[r2SCAN] Zr3GeO (Cmcm): u_rms(Zr) along a at 298 K = 0.064 Å, Zr rms displacement from equilibrium along b, ⟨u_b²⟩^(1/2), at 298 K = 0.064 Å, 298 K rms displacement ⟨u_c²⟩^(1/2) of zirconium atoms = 0.060 Å, u_rms(Ge) along a at 298 K = 0.063 Å, Ge rms displacement from equilibrium along b, ⟨u_b²⟩^(1/2), at 298 K = 0.072 Å, 298 K rms displacement ⟨u_c²⟩^(1/2) of germanium atoms = 0.065 Å